Calculated properties

Q: What does DFT-r2SCAN give for Mg₃ZrRh₄ (R-3m, rhombohedral) (remark: metallic, and in good metals electrons carry most of the heat)?
A: The electronic contribution to the thermal conductivity at room temperature (Wiedemann–Franz law) is 110 W/(m K), the B/G ratio is 2.14, the longitudinal elastic wave velocity (vl) is 5.47 km/s, the transverse sound velocity is 2.94 km/s, the average acoustic velocity is 3.28 km/s, the Debye temperature is 392 K and the minimum lattice thermal conductivity is 1.0 W/(m K).

Q: What does DFT-r2SCAN give for Ta₃WMo₂ (P4/mmm, tetragonal) (remark: metallic, and in good metals electrons carry most of the heat)?
A: The electronic contribution to the thermal conductivity at room temperature (Wiedemann–Franz law) is 120 W/(m K), the B/G ratio is 3.21, the longitudinal elastic wave velocity (vl) is 4.78 km/s, the transverse sound velocity is 2.24 km/s, the average acoustic velocity is 2.52 km/s, the Debye temperature is 294 K and the minimum lattice thermal conductivity is 0.79 W/(m K).

Q: What does DFT-r2SCAN give for ZrRhPt (P6₃/mmc, hexagonal) (remark: metallic, and in good metals electrons carry most of the heat)?
A: The electronic contribution to the thermal conductivity at room temperature (Wiedemann–Franz law) is 19 W/(m K), the B/G ratio is 4.50, the longitudinal elastic wave velocity (vl) is 4.57 km/s, the transverse sound velocity is 1.89 km/s, the average acoustic velocity is 2.14 km/s, the Debye temperature is 250 K and the minimum lattice thermal conductivity is 0.72 W/(m K).

Task: estimate the DFT-r2SCAN result for Zr₆C₅ (C2/m, monoclinic) (remark: metallic, and in good metals electrons carry most of the heat).
Answer: electronic contribution to the thermal conductivity at room temperature (Wiedemann–Franz law) 36 W/(m K), B/G ratio 1.30, longitudinal elastic wave velocity (vl) 7.79 km/s, transverse sound velocity 4.80 km/s, average acoustic velocity 5.29 km/s, Debye temperature 649 K and minimum lattice thermal conductivity 1.6 W/(m K)

Q: What does DFT-r2SCAN give for Nb₃W₂Mo₂ (R-3m, rhombohedral) (remark: metallic, and in good metals electrons carry most of the heat)?
A: The electronic contribution to the thermal conductivity at room temperature (Wiedemann–Franz law) is 130 W/(m K), the B/G ratio is 2.65, the longitudinal elastic wave velocity (vl) is 5.53 km/s, the transverse sound velocity is 2.77 km/s, the average acoustic velocity is 3.11 km/s, the Debye temperature is 363 K and the minimum lattice thermal conductivity is 0.95 W/(m K).

Task: estimate the r2SCAN+rVV10 result for Y₂PTe (R-3m, rhombohedral) (remark: metallic, and in good metals electrons carry most of the heat).
Answer: electronic thermal conductivity at room temperature from the Wiedemann–Franz law (r2SCAN) 29 W/(m K), B/G ratio 1.53, longitudinal elastic wave velocity (vl) 5.21 km/s, transverse sound velocity 3.08 km/s, average acoustic velocity 3.41 km/s, Debye temperature 344 K and minimum lattice thermal conductivity 0.73 W/(m K)

Q: What does DFT-r2SCAN give for C14 SrMg₂ (remark: metallic, and in good metals electrons carry most of the heat)?
A: The electronic contribution to the thermal conductivity at room temperature (Wiedemann–Franz law) is 32 W/(m K), the B/G ratio is 1.54, the longitudinal elastic wave velocity (vl) is 4.60 km/s, the transverse sound velocity is 2.71 km/s, the average acoustic velocity is 3.00 km/s, the Debye temperature is 283 K and the minimum lattice thermal conductivity is 0.56 W/(m K).

Q: What does DFT-r2SCAN give for ZrNiRhIr (Pmmm) (remark: metallic, and in good metals electrons carry most of the heat)?
A: The electronic contribution to the thermal conductivity at room temperature (Wiedemann–Franz law) is 48 W/(m K), the B/G ratio is 2.00, the longitudinal elastic wave velocity (vl) is 5.43 km/s, the transverse sound velocity is 2.97 km/s, the average acoustic velocity is 3.31 km/s, the Debye temperature is 404 K and the minimum lattice thermal conductivity is 1.1 W/(m K).

Task: estimate the DFT-r2SCAN result for LaPdCu4 (F-43m) (remark: metallic, and in good metals electrons carry most of the heat).
Answer: electronic contribution to the thermal conductivity at room temperature (Wiedemann–Franz law) 23 W/(m K), B/G ratio 2.94, longitudinal elastic wave velocity (vl) 4.32 km/s, transverse sound velocity 2.09 km/s, average acoustic velocity 2.35 km/s, Debye temperature 281 K and minimum lattice thermal conductivity 0.76 W/(m K)

Q: What does DFT-r2SCAN give for Zr₄CON₂ (P2/m, monoclinic) (remark: metallic, and in good metals electrons carry most of the heat)?
A: The electronic contribution to the thermal conductivity at room temperature (Wiedemann–Franz law) is 35 W/(m K), the B/G ratio is 1.68, the longitudinal elastic wave velocity (vl) is 7.74 km/s, the transverse sound velocity is 4.46 km/s, the average acoustic velocity is 4.96 km/s, the Debye temperature is 638 K and the minimum lattice thermal conductivity is 1.7 W/(m K).

Q: What does DFT-r2SCAN give for SrCaIr₂Si₂ (P4mm, tetragonal) (remark: metallic, and in good metals electrons carry most of the heat)?
A: The Wiedemann–Franz estimate of the electron thermal conductivity in PBEsol at room temperature is 22 W/(m K), the B/G ratio is 1.14, the longitudinal elastic wave velocity (vl) is 3.84 km/s, the transverse sound velocity is 2.44 km/s, the average acoustic velocity is 2.68 km/s, the Debye temperature is 285 K and the minimum lattice thermal conductivity is 0.62 W/(m K).

Q: What does DFT-r2SCAN give for B1 HfN (remark: metallic, and in good metals electrons carry most of the heat)?
A: The electronic contribution to the thermal conductivity at room temperature (Wiedemann–Franz law) is 47 W/(m K), the B/G ratio is 1.73, the longitudinal elastic wave velocity (vl) is 6.04 km/s, the transverse sound velocity is 3.45 km/s, the average acoustic velocity is 3.83 km/s, the Debye temperature is 505 K and the minimum lattice thermal conductivity is 1.4 W/(m K).
Experiment gives HfN (Fm-3m) a Debye temperature of 421 K (B1, calorimetric, computed per mole of metal atoms, not per mole of all atoms, low-temperature specific heat).